Computed values

amorphous Ge25Ga15Si5S55 by hybrid DFT (HSE06) (remark: a learned potential made the glass) -> theoretical electronic gap not counting tail states 2.65 eV
Ge₁₉Sb₈S₇₃ glass by r2SCAN+D3 (remark: a learned potential made the glass) -> theoretical electronic gap not counting tail states 2.36 eV
Ge₂₅As₉Te₆₆ glass by r2SCAN+D3 (remark: a learned potential made the glass) -> theoretical electronic gap not counting tail states 0.97 eV
Ge₂₂Si₁₉Se₂₉.₅S₂₉.₅ glass by hybrid DFT (HSE06) (remark: a learned potential made the glass) -> theoretical electronic gap not counting tail states 2.61 eV